| Crystal | Space group | Functional | Mean atomic volume [Å^3/atom] |
|---|---|---|---|
| orthorhombic Pd14CuAu | Amm2, no. 38 | DFT (r2SCAN) | 15 |